First-principles data

Li8SnO6 in R-3 was studied in PBE, where its magnetic moment per atom equals 0.0 μB per atom. MgHgSiTe4 in I-4 was studied in r²SCAN, where its average volume per atom equals 33 Å³/atom. Rb2CuInCl6 in Fm-3m was studied in HSE06, where its computed band gap equals 1.2 eV. Within r²SCAN, Tl2LuYO4 in P3m1 is found to have a magnetic moment per atom of 0.0 μB per atom. Ba3Sc2UO9 in P-3m1 was studied in r²SCAN, where its computed Eg^dir equals 1.97 eV. KCr2F6 in Cm was studied in PBE+U, where its largest atom-resolved magnetic moment equals 3.11 μB, its magnetization equals 0.61 T and its magnetic energy difference ΔE = E_other − EFM (lowest-energy other order) equals 6 meV per magnetic atom. Within DD-r2SCANH with spin-orbit coupling, NiAs-type BaO in P63/mmc is found to have a lowest direct band-to-band transition energy minus band gap in DD-r2SCANH of 0.00 eV. SrU2S4 in I-42d was studied in PBE, where its average volume per atom equals 22 Å³/atom.